Calculated properties

a single Cu adatom at a B step (with a triangular microfacet) of Rh(111) was studied in PBEsol, where its distance to the nearest Rh atom at the step's foot equals 2.46 Å, its atoms-in-molecules (Bader) charge at the step foot equals 0.16 e and its absolute value of the Hirshfeld magnetic moment at the step's foot equals 0.00 Bohr magnetons.